Calculated properties

IrCoGeSi (P21), (100) surface, 13.8 Å film | DFT (r2SCAN) | density of states within about 0.2 eV of the Fermi level: 0.599 states/eV per atom
S3SeW2 (No. 12), ultrathin sheet, 2 monolayers | optB88-vdW | ionization potential: 5.74 eV
InN4Sc3 (No. 47) | MACE-MPA-0+D3(BJ) (machine-learned potential) | formation energy: -1.54 eV/atom
R8 Ge, neutral vacancy (V_Ge) (site 1 of 2), supercell of 32 atoms | GFN1-xTB (tight binding) | density of states within about 0.4 eV of the Fermi level: 0.268 states/eV per atom
Ge5Si9 (R3m), P substituting for Ge (site 1 of 5), 1 in 15 | DFT (PBEsol) | lattice constant a: 3.901 Å | lattice constant c: 66.53 Å | mean distance from the doped site to its 4 nearest neighbours: 2.333 Å | change in volume per atom: -0.788 %
BiMg2SbYb (No. 156) | SevenNet-0 (machine-learned potential) | shear modulus (Hill average): 13.61 GPa | Young's modulus (Hill average): 35.70 GPa | elastic constant C11: 50.99 GPa | elastic constant C12: 25.63 GPa | elastic constant C13: 22.39 GPa | elastic constant C33: 43.67 GPa
r-BN (No. 160), ultrathin sheet, 2 monolayers | rev-vdW-DF2 | cleavage energy: 0.38 J/m2
corundum-type Ga2O3 | SevenNet-0 (machine-learned potential) | highest zone-centre vibration of the computed cell: 650.5 cm⁻¹
Al7GaTe2Se2S4, sheet | DFT (r2SCAN) | electron affinity: 3.80 eV
Ba6GeO10Si (No. 121) | DFT (PBEsol) | formation energy: -2.81 eV/atom
Al3CuTi (No. 156), (11-20) slab, slab thickness = 4.2 Å | PET-OMat-S (machine-learned potential) | surface energy: 1.22 J/m2
ramsdellite MnO2 (No. 62), (001) slab, slab thickness = 4.6 Å | DFT (PBEsol) (remark: not the ground state) | electron affinity: 5.90 eV [observed: MnO2 (β, P42/mnm): electron affinity = 5.29 eV (pyrolytic, high vacuum after heat treatment)]
marcasite-type P2Ru (No. 58), (010) slab, slab thickness = 11.7 Å | CHGNet 0.3.0 (machine-learned potential) | surface energy: 0.52 J/m2
Ge3Si5W4 (No. 8), molybdenum substituting for tungsten (Mo_W) (site 2 of 4), 1 of 12 replaced | DFT (PBE) | density of states within about 0.4 eV of the Fermi level: 0.176 states/eV per atom
Al2NP (R-3m) | PET-OMAD-S (machine-learned potential) | shear modulus (Hill average): 54.34 GPa | Young's modulus (Hill average): 146.2 GPa | elastic constant C11: 206.4 GPa | elastic constant C12: 159.1 GPa | elastic constant C13: 89.33 GPa | elastic constant C33: 336.1 GPa
NaCl-type HNa, magnesium substituting for sodium (Mg_Na), 1 of 16 replaced | DFT (PBEsol) | substitution energy: 1.33 eV
AsBiK2S6Sn (No. 143) | DFT (LDA) | density: 4.030 g/cm³ | mean distance to the nearest neighbour: 2.568 Å | lattice constant a: 6.648 Å | lattice constant c: 7.247 Å | mean distance from As to its 3 nearest neighbours: 2.354 Å | mean distance from Bi to its 3 nearest neighbours: 2.599 Å
NTi, (110)-oriented slab, about 8 Å thick, with tantalum in place of the outermost titanium | DFT (PBE) | density of states within about 0.2 eV of the Fermi level: 0.577 states/eV per atom
Mn2P2S3Te3 (No. 8) | rev-vdW-DF2 | formation energy: -0.17 eV/atom
SeTeW, neutral tellurium vacancy (V_Te) in a sheet, supercell of 36 atoms | DFT (r2SCAN) | height between the outermost atoms: 3.719 Å | mean outward shift of the defect site's first shell of neighbours: -0.107 Å | largest shift of a host atom: 0.232 Å
W2Si3Ge (Amm2) | optB86b-vdW (remark: doubtful: it includes the strain energy of another functional's geometry) | formation energy: -0.20 eV/atom
orthorhombic GeS (Pnma) | PET-MAD-S 1.6 (machine-learned potential) (remark: doubtful: it includes the strain energy of another functional's geometry) | formation energy: -0.26 eV/atom [observed: formation enthalpy = -69 kJ/mol (orthorhombic)]
Li2CrF6 (P42/mnm) | DFT (PBEsol) | largest spin moment on one atom: 1.607 μB
Si2TaTi (No. 166) | rev-vdW-DF2 | density of states within about 0.2 eV of the Fermi level: 0.618 states/eV per atom | mean Fermi velocity: 4.017 10⁵ m/s